## MgCo₆Ge₆ [P6/mmm]
PET-OMat-S (machine-learned potential) results
formation energy: -0.2 eV atom⁻¹

## Sr₂TiMnO₆ [P4/mmm]
CHGNet 0.3.0 (machine-learned potential) results
remark: not the ground state
C44: 78.62 GPa
Poisson's ratio (Voigt–Reuss–Hill average): 0.271
longitudinal wave velocity of the polycrystalline aggregate: 6.690 km s⁻¹
transverse sound velocity vt of the polycrystalline aggregate: 3.751 km s⁻¹
ΘD (elastic): 543.4 K